- monoclinic Nb2Hf2CN3 (P2/m): PBEsol+DMFT largest lasting moment of a d shell in the paramagnet 0.079 μB, largest instantaneous moment of a d shell 1.609 μB, mass enhancement of the quasiparticles 1.072
- tetragonal Co8Hf (I4/mmm), Ir_Co center (next to 10 Co and 2 Hf), site fraction 1/24: PBEsol+DMFT largest lasting moment of a d shell in the paramagnet 0.694 μB, largest instantaneous moment of a d shell 1.571 μB
- tetragonal AlCo6Ge (P4/mmm): PBEsol+DMFT largest lasting moment of a d shell in the paramagnet 1.684 μB, largest instantaneous moment of a d shell 1.897 μB
- L12 SnPt3, Pd_Sn center, site fraction 1/8: PBEsol+DMFT largest lasting moment of a d shell in the paramagnet 0.110 μB, largest instantaneous moment of a d shell 0.735 μB